Formula  Space group  System  Functional  Remark  Result
CuAlF6(011) surface  P21/c  -  HSE06, as a correction to r2SCAN+rVV10  -  HSE06 ionisation potential (IP) 12.88 eV
CuCd(OH)Cl2(0001) surface  P-3m1  -  HSE06, as a correction to r2SCAN+rVV10  -  HSE06 ionisation potential (IP) 8.88 eV; electron affinity χ of the lowest-energy surface calculated with HSE06 7.30 eV
BaTiN2(010) surface  Pbca  -  HSE06, as a correction to r2SCAN+rVV10  -  HSE06 ionisation potential (IP) 2.22 eV; electron affinity χ of the lowest-energy surface calculated with HSE06 -0.36 eV
CsCaSb(001) surface  P4/nmm  -  HSE06, as a correction to r2SCAN+rVV10  -  HSE06 ionisation potential (IP) 2.65 eV; electron affinity χ of the lowest-energy surface calculated with HSE06 0.24 eV
CuMgF6(101) surface  P-1  -  HSE06, as a correction to r2SCAN+rVV10  -  HSE06 ionisation potential (IP) 11.08 eV; electron affinity χ of the lowest-energy surface calculated with HSE06 9.32 eV
Pa2O3(OH)4·5H2O(001) surface  C2  -  HSE06, as a correction to r2SCAN+rVV10  from the mean of two faces 0.6 eV apart  HSE06 ionisation potential (IP) 7.57 eV; HSE06 electron affinity 2.29 eV
Hg3(HF)2(OH)3F3(001) surface  P21  -  HSE06, as a correction to r2SCAN+rVV10  -  HSE06 ionisation potential (IP) 9.20 eV; electron affinity χ of the lowest-energy surface calculated with HSE06 5.91 eV
Cs2CaGeTe2Se2(010) surface  Fmm2  -  HSE06, as a correction to r2SCAN+rVV10  -  HSE06 ionisation potential (IP) 3.90 eV; electron affinity χ of the lowest-energy surface calculated with HSE06 1.94 eV
Cs6Sb2Se7  P21  (001) surface  HSE06, as a correction to r2SCAN+rVV10  -  HSE06 ionisation potential (IP) 3.92 eV; electron affinity χ of the lowest-energy surface calculated with HSE06 1.64 eV
AgCu3In4Te8(102) surface  P1  -  HSE06, as a correction to r2SCAN+rVV10  -  HSE06 ionisation potential (IP) 5.22 eV; electron affinity χ of the lowest-energy surface calculated with HSE06 4.22 eV
Cs6As2Se7(111) surface  P-1  -  HSE06, as a correction to r2SCAN+rVV10  about 0.8 eV more on a face of like energy  HSE06 ionisation potential (IP) 3.68 eV; electron affinity χ of the lowest-energy surface calculated with HSE06 1.91 eV
Ba2CdO3  Imm2  (010) surface  HSE06, as a correction to r2SCAN+rVV10  -  HSE06 ionisation potential (IP) 3.38 eV; electron affinity χ of the lowest-energy surface calculated with HSE06 1.12 eV
NiNb3F18(10-10) surface  P321  -  HSE06, as a correction to r2SCAN+rVV10  -  HSE06 ionisation potential (IP) 11.69 eV; electron affinity χ of the lowest-energy surface calculated with HSE06 8.40 eV
LaHfO3F(010) surface  Cc  against: GaN  HSE06, as a correction to r2SCAN  -  HSE06 ionisation potential (IP) 7.79 eV; HSE06 electron affinity 1.50 eV
Rb4CaY2HfO8(001) surface  Cmce  -  HSE06, as a correction to r2SCAN+rVV10  -  HSE06 ionisation potential (IP) 2.03 eV; HSE06 electron affinity -3.16 eV
CaSnF6(01-12) surface  R-3  against: Si  HSE06, as a correction to r2SCAN  -  HSE06 ionisation potential (IP) 11.81 eV; HSE06 electron affinity 3.68 eV
ordered Rb1.5K0.5TeO3(0001) surface  P-3  against: Si  HSE06, as a correction to r2SCAN+rVV10  about 0.4 eV more on a face of like energy  HSE06 ionisation potential (IP) 4.73 eV; HSE06 electron affinity -0.05 eV
WMoO6  P21/c  (001) surface  HSE06, as a correction to r2SCAN+rVV10  -  HSE06 ionisation potential (IP) 9.45 eV; electron affinity χ of the lowest-energy surface calculated with HSE06 7.17 eV
MoTeO6(001) surface  P21  -  HSE06, as a correction to r2SCAN+rVV10  -  HSE06 ionisation potential (IP) 10.14 eV; electron affinity χ of the lowest-energy surface calculated with HSE06 6.37 eV
NiNb2O6  Pbcn  (010) surface  HSE06, as a correction to r2SCAN+U+rVV10  about 0.9 eV less on a face of like energy  HSE06 ionisation potential (IP) 8.72 eV; electron affinity χ of the lowest-energy surface calculated with HSE06 4.62 eV
Li2ZnSiSe4(010) surface  Pmn21  against: water  HSE06, as a correction to r2SCAN+rVV10  -  HSE06 ionisation potential (IP) 5.89 eV; HSE06 electron affinity 2.87 eV